Simulation summary

AsCd2Sb3Sn2 (space group C2) by LDA -> calculated band gap 0.0 eV